Task: estimate the PBEsol result for Ca$_2$TaCo$_4$Si$_3$ in P$\bar{4}$m2, no. 115.
Answer: minimum optical phonon frequency ω$_{min}$ at the Γ point (imaginary modes negative) 80.96 cm^-1

Task: estimate the rMS-RPBEl result for Au$_2$In$_2$Bi in P$\bar{3}$m1, no. 164 (in the Au$_2$In$_2$Sb lattice) (remark: doubtful: the k-mesh, or the interpolation on it, may be too coarse).
Answer: density of electronic states g(E) within roughly 0.2 eV on either side of the Fermi level 0.382 states/eV per atom

Task: estimate the HSE06 result for Y$_2$S$_2$Se in C2/m, no. 12.
Answer: energy per atom referenced to the Immm atomic arrangement 24.79 meV/atom

Q: What does r2SCAN give for dhcp Co in P63/mmc?
A: The magnetic moment per atom is 1.8 μB per atom.
Measurements on Co (phase not stated) find a saturation moment per atom of 1.72 μB (at absolute zero).

Q: What does PBEsol give for NaBe$_4$Bi$_3$ in R$\bar{3}$m, no. 166?
A: The density of electronic states g(E) within roughly 0.2 eV on either side of the Fermi level is 0.147 states/eV per atom.

Task: estimate the r2SCAN+D3(BJ) result for C4H12Si in Pnma (at 8 GPa).
Answer: effective mass of electrons 0.58 m₀

Task: estimate the HSE06 result for ScPd6Ge2 in P-62m (on the lattice of ScPd6Sn2).
Answer: density of electronic states g(E) within roughly 0.2 eV on either side of the Fermi level 0.204 states/eV per atom

Q: What does PBEsol give for YInOTe$_2$ in P4/nmm, no. 129?
A: The minimum optical phonon frequency ω$_{min}$ at the Γ point (imaginary modes negative) is 24.72 cm^-1.

Q: What does LDA give for Sr$_4$Al$_2$Ge$_2$AsP in Pm, no. 6?
A: The median optical excitation energy is 2.115 eV.

Q: What does HISS give for Ru$_2$CoPt$_4$Al in P4/mmm, no. 123 (in the Ru$_2$CoPt$_4$Cu lattice)?
A: The calculated E$_g$ is 0.0 eV.

Task: estimate the LDA result for VCu2 in Cmcm.
Answer: density of electronic states g(E) within roughly 0.4 eV on either side of the Fermi level 0.962 states/eV per atom

Task: estimate the PBEsol result for Fe2Sn in P63/mmc.
Answer: density of electronic states g(E) within roughly 0.2 eV on either side of the Fermi level 0.978 states/eV per atom, spin polarization around the Fermi energy -54.48 % and largest atomic spin magnetic moment 2.530 μ_B

Q: What does SevenNet-l3i5 (machine-learned potential) give for Sr$_4$PbO$_5$ in I4/mmm, no. 139?
A: The Hill shear modulus is 48.22 GPa, the Young's modulus (Voigt–Reuss–Hill average) is 120.6 GPa, the elastic stiffness coefficient c$_{11}$ is 144.2 GPa, the elastic stiffness coefficient c$_{12}$ is 53.24 GPa, the elastic stiffness coefficient c$_{13}$ is 43.21 GPa and the elastic stiffness coefficient c$_{33}$ is 156.7 GPa.

Q: What does PET-OMat-S (machine-learned potential) give for CGe$_{14}$Si in P3m1, no. 156?
A: The Hill shear modulus is 42.91 GPa, the Young's modulus (Voigt–Reuss–Hill average) is 104.5 GPa, the elastic stiffness coefficient c$_{11}$ is 119.4 GPa, the elastic stiffness coefficient c$_{12}$ is 38.94 GPa, the elastic stiffness coefficient c$_{13}$ is 22.62 GPa and the elastic stiffness coefficient c$_{33}$ is 148.8 GPa.

Task: estimate the r2SCAN+D3(BJ) result for PtPdSe$_3$S in C2/m, no. 12 (P$\bar{1}$ site ordering, fraction of unlike pairs = 46%).
Answer: mean atomic volume 20 Å³/atom

Task: estimate the PBEsol result for Co$_4$PtPd$_2$Ni$_3$ in P4mm, no. 99 (under 15 GPa pressure).
Answer: mean atomic volume 11 Å³/atom